Simulation summary

r2SCAN meta-GGA gives ZrNbRh6 [Fm-3m] a K_0 of 252 GPa.
r2SCAN meta-GGA gives Heusler Co2FeIn a K_0 of 164 GPa.
r2SCAN meta-GGA predicts that barium monoferrite (BaFe2O4) [P63] has a K_0 of 71 GPa.
r2SCAN meta-GGA predicts that ordered MgTe0.25Se0.75 [P-43m] has a K_0 of 46 GPa.
r²SCAN+D4 predicts that aluminium monoselenide (AlSe) [R3m] has a K_0 of 29 GPa.
r²SCAN+rVV10 predicts that GdPb3 [Pm-3m] has a K_0 of 58 GPa.
r²SCAN+rVV10 predicts that Li2SrBr4 [Pnma] has a K_0 of 27 GPa.
r2SCAN meta-GGA predicts that Nb5Ge3B [P63/mcm] has a K_0 of 199 GPa.
r2SCAN meta-GGA predicts that Ba4OF3 [R-3m] has a K_0 of 39 GPa.
DFT (PBEsol) predicts that ordered TiSb0.5P0.5 [P63/mmc] has a K_0 of 126 GPa.
r2SCAN meta-GGA predicts that RbY(SeO3)2 [Pnma] has a K_0 of 29 GPa.
r2SCAN meta-GGA gives CaMg4Au2 [P42/mnm] a K_0 of 56 GPa.
r2SCAN meta-GGA gives HfTe [P-6m2] a K_0 of 108 GPa.
r2SCAN meta-GGA gives PdTe [P42/mmc] a K_0 of 72 GPa.
r2SCAN meta-GGA gives AgBTe2 [I-42d] a K_0 of 63 GPa.
r2SCAN meta-GGA predicts that TiGeO4 [P-421m] has a K_0 of 243 GPa.